Simulation summary

## Mg3SbAsP4 (space group No. 215)
DFT-PBE results
remark: doubtful: it includes the strain energy of another functional's geometry
energy of mixing from Mg3Sb2P4 and Mg3As2P4 in the P-43m structure: -39.41 meV/atom